Calculated properties

originally adsorbate-free Si(100) with buckled dimer rows in p(2×2) order, with 0.8 HBr nm⁻² added by adsorption, A = 1.18 nm² per surface cell | r²SCAN+rVV10 | mean Bader charge before the modification (surface Si bonded to 1 Br of the added atoms) -0.35 e | mean Bader charge after the modification (surface Si bonded to 1 Br of the added atoms) 0.52 e | mean length of the intact back bonds to Si before the modification (surface Si bonded to 1 Br of the added atoms) 2.334 Å | mean length of the intact back bonds to Si after the modification (surface Si bonded to 1 Br of the added atoms) 2.375 Å
surface of amorphous InGaZnO4, initially clean, on which O atoms at an areal density of 6.0 nm⁻² have each been replaced with 2 Cl, A = 1.16 nm² per surface cell | r²SCAN+rVV10 (remark: a rebuilt layer, which a real surface needn't reach; one patch of a glass that a learned potential made) | mean Bader charge before the modification (lifted surface In bonded to 4 Cl of the added atoms) 1.84 e | mean Bader charge after the modification (lifted surface In bonded to 4 Cl of the added atoms) 1.67 e
hydroxylated monoclinic HfO2(-111) with 2.3 × 10¹⁴ terminal and 2.3 × 10¹⁴ bridging OH cm⁻², after adsorbing 6.1 × 10¹⁴ HF cm⁻², A = 1.31 nm² per surface cell | r²SCAN+rVV10 (remark: a rebuilt layer, which a real surface needn't reach) | mean Bader charge before the modification (surface O bonded to 1 H of the added atoms) -1.31 e | mean Bader charge after the modification (surface O bonded to 1 H of the added atoms) -1.24 e | mean length of the intact back bonds to Hf before the modification (surface O bonded to 1 H of the added atoms) 2.123 Å | mean length of the intact back bonds to Hf after the modification (surface O bonded to 1 H of the added atoms) 2.253 Å
initially bare Si0.5Ge0.5(100), with buckled dimers (p(2×2)), after adsorbing 1.6 F per nm², A = 1.23 nm² per surface cell | r²SCAN+rVV10 (remark: one random arrangement of the alloy) | mean Bader charge before the modification (surface Si bonded to 1 F of the added atoms) 0.12 e | mean Bader charge after the modification (surface Si bonded to 1 F of the added atoms) 1.02 e | mean length of the intact back bonds to Ge, Si before the modification (surface Si bonded to 1 F of the added atoms) 2.390 Å | mean length of the intact back bonds to Ge, Si after the modification (surface Si bonded to 1 F of the added atoms) 2.426 Å
initially bare α-Al2O3(0001), after adsorbing 7.3 HBr per nm², 1.37 nm² cell | r²SCAN+rVV10 (remark: a rebuilt layer, which a real surface needn't reach) | mean Bader charge before the modification (lifted surface Al bonded to 4 Br of the added atoms) 2.55 e | mean Bader charge after the modification (lifted surface Al bonded to 4 Br of the added atoms) 2.37 e
initially clean RuAl(110) after adsorption of 12.0 S atoms per nm², A = 1.00 nm² per surface cell | r²SCAN+rVV10 (remark: a rebuilt layer, which a real surface needn't reach; r2SCAN+rVV10's magnetism here may be an artefact) | mean Bader charge before the modification (lifted surface Al bonded to 3 S of the added atoms) 1.72 e | mean Bader charge after the modification (lifted surface Al bonded to 3 S of the added atoms) 2.25 e | mean length of the intact back bonds to Ru before the modification (lifted surface Al bonded to 3 S of the added atoms) 2.578 Å | mean length of the intact back bonds to Ru after the modification (lifted surface Al bonded to 3 S of the added atoms) 2.646 Å
initially clean NiAl(110) after adsorption of 17.3 S atoms per nm², A = 0.92 nm² per surface cell | r²SCAN+rVV10 (remark: a rebuilt layer, which a real surface needn't reach; r2SCAN+rVV10's magnetism here may be an artefact) | mean Bader charge before the modification (lifted surface Al bonded to 4 S of the added atoms) 1.51 e | mean Bader charge after the modification (lifted surface Al bonded to 4 S of the added atoms) 2.34 e | mean length of the intact back bonds to Ni before the modification (lifted surface Al bonded to 4 S of the added atoms) 2.482 Å | mean length of the intact back bonds to Ni after the modification (lifted surface Al bonded to 4 S of the added atoms) 2.529 Å
HBr/AlN(10-10) (2.2 molecules nm⁻² adsorbed on the clean surface), A = 0.93 nm² per surface cell | r²SCAN+rVV10 | mean Bader charge before the modification (surface Al bonded to 1 Br of the added atoms) 2.43 e | mean Bader charge after the modification (surface Al bonded to 1 Br of the added atoms) 2.48 e | mean length of the intact back bonds to N before the modification (surface Al bonded to 1 Br of the added atoms) 1.810 Å | mean length of the intact back bonds to N after the modification (surface Al bonded to 1 Br of the added atoms) 1.875 Å
bare Al(111) following fluorine adsorption, 4.8 × 10¹⁴ cm⁻² F added, A = 0.83 nm² per surface cell | r²SCAN+rVV10 (remark: a rebuilt layer, which a real surface needn't reach) | mean Bader charge before the modification (surface Al bonded to 1 F of the added atoms) 0.01 e | mean Bader charge after the modification (surface Al bonded to 1 F of the added atoms) 0.44 e | mean length of the intact back bonds to Al before the modification (surface Al bonded to 1 F of the added atoms) 2.834 Å | mean length of the intact back bonds to Al after the modification (surface Al bonded to 1 F of the added atoms) 2.883 Å
fluorinated rutile SnO2(110), with 4.7 terminal F and 4.7 bridging F per nm², after adsorbing 6.2 HF per nm², 1.29 nm² cell | r²SCAN+rVV10 (remark: a rebuilt layer, which a real surface needn't reach; sensitive to the slab's thickness) | mean Bader charge before the modification (lifted surface Sn bonded to 3 F of the added atoms) 2.68 e | mean Bader charge after the modification (lifted surface Sn bonded to 3 F of the added atoms) 2.79 e | mean length of the intact back bonds to F, O before the modification (lifted surface Sn bonded to 3 F of the added atoms) 2.058 Å | mean length of the intact back bonds to F, O after the modification (lifted surface Sn bonded to 3 F of the added atoms) 2.076 Å
initially clean TiN(100) after adsorption of 8.4 H atoms per nm², A = 0.71 nm² per surface cell | r²SCAN+rVV10 (remark: a rebuilt layer, which a real surface needn't reach) | mean Bader charge before the modification (surface Ti bonded to 1 H of the added atoms) 1.82 e | mean Bader charge after the modification (surface Ti bonded to 1 H of the added atoms) 1.78 e | mean length of the intact back bonds to N before the modification (surface Ti bonded to 1 H of the added atoms) 2.097 Å | mean length of the intact back bonds to N after the modification (surface Ti bonded to 1 H of the added atoms) 2.082 Å
initially bare Pd(110), after adsorbing 4.7 Cl per nm², 0.86 nm² cell | r²SCAN+rVV10 (remark: its electronic state is in doubt; r2SCAN+rVV10's magnetism here may be an artefact) | mean Bader charge before the modification (surface Pd bonded to 1 Cl of the added atoms) -0.02 e | mean Bader charge after the modification (surface Pd bonded to 1 Cl of the added atoms) 0.17 e | mean length of the intact back bonds to Pd before the modification (surface Pd bonded to 1 Cl of the added atoms) 2.707 Å | mean length of the intact back bonds to Pd after the modification (surface Pd bonded to 1 Cl of the added atoms) 2.748 Å